Calculated properties

monoclinic KNbOBr4 (C2) | r2SCAN+rVV10 | Br 4p PDOS per atom integrated over occupied states: 5.4 | VBM-referenced center of mass of the occupied Br 4p partial DOS: -1.29 eV